Simulation summary

## SrTiO3 (space group R-3c)
r2SCAN results
density: 5.11 g/cm³
cohesive energy: 6.45 eV/atom
experiment: SrTiO3 (Pm-3m): density 5.13 g/cm³ (synthetic)